HSE06 hybrid DFT gives Cs4OBrI (I4mm) a calculated direct band gap of 1.916 eV and a hole effective mass (harmonic mean over directions) of 1.046 mₑ. BEEF-vdW gives orthorhombic InGeGaSe3 (No. 42) a D(E) averaged from about 0.4 eV below to about 0.4 eV above EF of 0.337 states/eV per atom. DFT (PBEsol) predicts that monoclinic CaCdBa2Se4 (No. 10) has an electron band mass of 0.17 mₑ. DFT (PBEsol) gives LaIrGe3 (I4mm) an E_f of -0.77 eV/atom. DFT (PBEsol) predicts that tetragonal Ag8ScHf (No. 83) has an E_f of -0.16 eV/atom. HSE06 hybrid DFT gives rhombohedral CuRb5SbAs (No. 160) (keeping the Cs5CuSbAs lattice) a calculated direct band gap of 0.898 eV. r2SCAN meta-GGA gives RbBrF (I4/mmm) an E_f of -2.02 eV/atom. SCAN predicts that delta-Al3Pd2 (No. 164) has a mean atomic volume of 15.6 Å³ per atom. TM gives tetragonal W2V (No. 139) ([001]–[110] shear strain: +3%) a D(E) averaged from about 0.2 eV below to about 0.2 eV above EF of 0.466 states/eV per atom, an average vF of 6.515 10⁵ m/s, a strain energy of 4.094 meV atom⁻¹ and a shear stress τ of 3.160 GPa. PET-OMat-S+D3(BJ) (machine-learned potential) predicts that 3R-WS2 (ε_biax = +4.5% in the (0001) plane, all other strains zero) has a strain energy of 57.74 meV atom⁻¹ and an average in-plane stress (tensile positive) of 10.94 GPa. HSE06 hybrid DFT predicts that Ag4Zn2SnGeS8 (P1) has a mean atomic volume of 22.6 Å³ per atom. PET-OMat-S (machine-learned potential) gives Y2AgSn (Fm-3m) a softest optical mode frequency at q = 0 (negative if unstable) of 71.87 cm⁻¹. rSCAN predicts that cubic Pd2GaMg (No. 225) has an E_f of -0.72 eV/atom. DFT-LDA gives trigonal Al3BP3Sb (No. 156) (pressure: 6 GPa) a D(E) averaged from about 0.2 eV below to about 0.2 eV above EF of 0.167 states/eV per atom. DFT (PBEsol) gives orthorhombic Cr4N (No. 65) (pressure: 5 GPa) (remark: without LO-TO splitting) an ω_max(Γ) of 676 cm⁻¹. r2SCAN meta-GGA predicts that In2GaAs2Sb (Cm) has a mean atomic volume of 28.5 Å³ per atom. PET-OMat-S (machine-learned potential) gives cubic SnHf3C (No. 221) an E_f of -0.47 eV/atom. r2SCAN meta-GGA predicts that rhombohedral HfBaSb2 (No. 166) has a D(E) averaged from about 0.2 eV below to about 0.2 eV above EF of 0.175 states/eV per atom and an average vF of 5.577 10⁵ m/s. PET-OMat-S (machine-learned potential) gives tetragonal Zn2Ru2CaB (No. 123) an E_f of -0.23 eV/atom. HSE06 hybrid DFT gives tetragonal In2RbClBr2 (No. 139) (keeping the KIn2ClBr2 lattice) a softest optical mode frequency at q = 0 (negative if unstable) of 17.31 cm⁻¹. EAM (force field) predicts that monoclinic Al2Ag2Mg (No. 12) (pressure: 1.5 GPa) (remark: doubtful: it relaxed to a cell whose proportions differ from the given one's by over 8%) has a mean atomic volume of 18.0 Å³ per atom. HSE06 hybrid DFT gives monoclinic SrBaH3Br (No. 12) (remark: doubtful: it includes the strain energy of another functional's geometry) an E_mix (ref. Ba2H3Br and Sr2H3Br, both P-3m1) of 6.436 meV atom⁻¹. AM05 gives tetragonal InSrN (No. 129) a calculated energy gap of 0.00 eV. HISS predicts that monoclinic ordered Ge0.8Sn0.2 (No. 12) (remark: doubtful) has a calculated energy gap of 0.41 eV. DFT (PBEsol) gives trigonal AlCuNiZr (No. 164) a transverse elastic wave velocity in the polycrystal of 3.256 km s⁻¹ and a Debye characteristic temperature from elastic data of 442.1 K. HSE06 hybrid DFT predicts that rhombohedral Al5In2Sb4As3 (No. 160) has a calculated energy gap of 1.04 eV. vdW-DF3-opt1 predicts that tetragonal ordered Hf5Zn0.5Cd0.5 (No. 139) has a D(E) averaged from about 0.4 eV below to about 0.4 eV above EF of 1.104 states/eV per atom. HSE06 hybrid DFT predicts that tetragonal ZnNbZr (No. 107) has a calculated energy gap of 0.00 eV. MACE-MPA-0 (machine-learned potential) predicts that tetragonal WZn2CdAs4 (No. 121) (keeping the MgZn2WAs4 lattice) has a softest optical mode frequency at q = 0 (negative if unstable) of 32.62 cm⁻¹. HSE06 hybrid DFT gives monoclinic In2AuAg3La2Mg2 (No. 5) an E_f of -0.42 eV/atom. DFT (PBEsol) predicts that Ti6PdAg (Pm-3) has a bulk modulus B0 of 141 GPa. TPSS predicts that full-Heusler AlCo2Mn has a mean atomic volume of 11.2 Å³ per atom.